DFT results

Calculations on YAuIn [P-62m] with PET-MAD-S 1.6 (machine-learned potential) yield a lowest optical phonon at the zone centre (negative if imaginary) of 58.83 cm⁻¹. With WC, we obtain for CsZnTlF4 [I4mm] a volume of 18.0 Å³ per atom. Calculations on MgHg4STe4 [Imm2] with PBEsol yield a shear modulus (Hill average) of 13.58 GPa, a Young's modulus (Hill average) of 36.89 GPa, a Poisson's ratio (Hill average) of 0.358, a longitudinal speed of sound in a polycrystal of 2.938 km/s, a transverse speed of sound in a polycrystal of 1.382 km/s and an elastic Debye temperature of 145.9 K. With HSE06, we obtain for HfSeH2 [Pmn2_1] (+2% uniaxial strain parallel to [100]) a calculated smallest direct gap of 0.776 eV, an energy relative to the unstrained cell of 3.093 meV/atom and a uniaxial stress, positive in tension of 4.272 GPa. With PET-OMat-S (machine-learned potential), we obtain for Co2TaTiSi2 [Amm2] ((010) biaxial strain, ε = -1.2%) a volume of 13.2 Å³ per atom. With PET-MAD-S 1.6 (machine-learned potential), we obtain for chalcopyrite zinc silicon nitride ((110) biaxial strain, ε = +2%) a volume of 10.5 Å³ per atom. Calculations on Cd2Hg2S3Se [P3m1] with PBEsol yield a volume of 25.9 Å³ per atom. With HSE06, we obtain for AlGa4AgTe8 [P-42m] a density of 5.380 g/cm³, a mean distance to the nearest neighbour of 2.634 Å, a lattice constant a of 5.963 Å, a lattice constant c of 12.45 Å and a mean distance from the Te site to its 3 nearest neighbours of 2.674 Å.